Calculated properties

[PBEsol] NbCo4Ti5 [P4/mmm, No. 123], at 9 GPa: computed bandgap energy = 0.00 eV
[r²SCAN] moganite (SiO2), biaxially strained by +1.6% in the (010) plane: conduction-band effective mass = 0.50 m₀; vs experiment: SiO2 (amorphous): electron mass = 0.5 m_e (film, tunnelling effective mass, thermally grown thin oxide, Fowler-Nordheim tunnelling)
[PET-OMat-S+D3(BJ) (machine-learned potential)] As2SeSBr2 [Pm, No. 6]: frequency of the lowest Γ-point optical mode (negative values denote imaginary frequencies) = 62.61 cm-1
[r²SCAN] Y2SeH4 [R-3m, No. 166], in the La2SeH4 lattice: computed bandgap energy = 1.72 eV